Simulation summary

Mg5MnSe6 (space group C2/m); DFT-r2SCAN; mass-specific isochoric heat capacity at 298 K: 0.436 J/g·K
NaGe$_2$N$_3$ (space group Cmc2$_1$, #36); DFT-r2SCAN; mass-specific isochoric heat capacity at 298 K: 0.506 J/g·K
CaCo(CO$_3$)$_2$ (space group R$\bar{3}$, #148); r2SCAN+U; mass-specific isochoric heat capacity at 298 K: 0.713 J/g·K
double perovskite LiLa$_2$SbO$_6$; DFT-r2SCAN; mass-specific isochoric heat capacity at 298 K: 0.396 J/g·K